DFT results

DFT-PBEsol gives the band of the Si-O stretch of OH bonded to Si (mixed with the motion of the slab's own bonds; the lower in wavenumber of 2 such; one mode per cell) at the reacting site after the step O-Ru(C5H5)* + H2O → O-Ru(OH)* + CpH (earlier: RuCp2 binds at O-H and loses Cp as CpH) on OH-terminated α-cristobalite SiO2(101) with 4.9 single Si-OH groups per nm² (cell area 1.6 nm²) (remark: the product may have lower forms) an average bond length for the stretching mode of 1.640 Å.